SnCu3Sb (space group P21/m) by DFT-PBEsol -> density of states within about 0.4 eV of the Fermi level 0.366 states/eV per atom, shear modulus (Hill average) 19.49 GPa, Young's modulus (Hill average) 54.93 GPa, highest zone-centre vibration of the computed cell 190.2 cm⁻¹, Poisson's ratio (Hill average) 0.409, longitudinal speed of sound in a polycrystal 3.844 km/s